DFT results

HSE06 ΔSCF on r2SCAN+rVV10 geometries predicts that a surface Hf atom (bonded to 5 O and N, and to Cl of the adsorbate; 1.2 Å below the adsorbate-free surface's top heavy atom) beside the adsorbed product of the step N-H* + HfCl4 → N-HfCl3* + HCl on aminated monoclinic HfO2(001), with 3.8 bridging NH2 and 3.8 bridging OH per nm² (coverage 0.95 per nm²) (remark: its lab check passed, but had no case like this; the surface is metastable, as it has a lower form; the product may have lower forms; less sure for a transition metal in a compound) has a ΔEB(Hf 4f7/2) relative to the substrate line of -0.22 eV.